{"compound": "Br1 Cl6 Cs2 Cu1", "space_group": "I4/mmm", "method": "r2SCAN+rVV10", "volume [Å³/atom]": 29.4}
{"compound": "Nd1 Rh1 Si2", "space_group": "Cmcm", "method": "DFT (r2SCAN)", "modulus of rigidity (G) [GPa]": 50.7, "modulus of elasticity [GPa]": 134, "Poisson's ratio ν": 0.32, "theoretical density [g/cc]": 6.77, "modulus of hydrostatic compression [GPa]": 126, "Ranganathan–Ostoja-Starzewski anisotropy index": 0.17}